Calculated properties

crystal & symmetry & system & method & remark & heat of formation [eV per atom] & measured \\
\hline
BaSrAg4Pd2 & C2/m & 2 + 2 superlattice & vdW-DF2 & doubtful: it includes the strain energy of another functional's geometry & -0.4 & - \\
Ru2Co2Cu2AlGa & P4mm & 2 + 2 superlattice & PET-OMat-S (machine-learned potential) & - & 0.0 & - \\
Sr$_{2}$BaTeSe$_{2}$ & No. 9 & - & MACE-MPA-0+D3(BJ) (machine-learned potential) & - & -2.0 & - \\
rock-salt ZnTe & No. 225 & - & PET-OMat-S (machine-learned potential) & - & -0.2 & ZnTe (zincblende, F-43m): formation enthalpy = -119.2 kJ/mol (298 K) \\
PtAu3 & R-3m & - & r²SCAN+rVV10 & doubtful: it includes the strain energy of another functional's geometry & 0.0 & - \\
Hf2ZrSnS7Te & Cm & 1 + 1 superlattice & rev-vdW-DF2 & - & -1.3 & - \\
HgInAg$_{6}$Mg$_{4}$ & No. 10 & 1:1 superlattice & r²SCAN+SOC & doubtful: it includes the strain energy of another functional's geometry & -0.2 & - \\
TiMgO$_{3}$ & No. 63 & - & r2SCAN meta-GGA & - & -3.2 & TiMgO3 (R-3): formation enthalpy = -1572.6 kJ/mol (298.15 K, solution calorimetry) \\
CrMoB & P4/nbm & 2 + 2 superlattice & TM & doubtful: it includes the strain energy of another functional's geometry & -0.3 & - \\
Pb$_{2}$Tl$_{2}$KCs & No. 99 & - & DFT (PBEsol) & - & -0.1 & - \\
Sc2RuCu & Fm-3m & - & r²SCAN+SOC & doubtful: it includes the strain energy of another functional's geometry & -0.5 & - \\
LaCoCuSi2 & P4/nmm & - & PET-OMat-S (machine-learned potential) & - & -0.6 & - \\
TiCo2CuAlGa & Pmm2 & 1 + 1 superlattice & PET-OMat-S (machine-learned potential) & - & -0.3 & - \\
FePtNiCu & I-4m2 & - & r²SCAN+rVV10 & doubtful: it includes the strain energy of another functional's geometry & -0.2 & - \\
Sc4Ag2MgCu & Amm2 & 1 + 1 superlattice & MACE-MPA-0 (machine-learned potential) & - & -0.2 & - \\
PtCoFe$_{2}$ & No. 139 & - & DFT (PBEsol) & - & -0.1 & - \\
SiGeS$_{4}$ & No. 164 & 1:1 superlattice & DFT-LDA & - & -0.5 & - \\
Nb$_{6}$TeS & No. 147 & 3:3 superlattice & PET-OMAD-S (machine-learned potential) & - & -0.2 & - \\
alpha-GeS & - & - & r2SCAN meta-GGA & doubtful: it includes the strain energy of another functional's geometry & -0.3 & formation enthalpy = -69 kJ/mol (orthorhombic) \\
NbMo5 & C2/m & - & PET-OMat-S (machine-learned potential) & - & -0.1 & - \\
zinc-blende CoN & - & - & DFT (PBEsol) & - & 0.0 & - \\
Rh$_{2}$HfAsP & No. 156 & 1:1 superlattice & PET-OMat-S (machine-learned potential) & - & -0.8 & - \\
W$_{3}$Mo & No. 71 & - & r²SCAN+rVV10+SOC & doubtful: it includes the strain energy of another functional's geometry & 0.0 & - \\
CdAuSc$_{2}$ & No. 123 & - & r²SCAN+SOC & - & -0.6 & - \\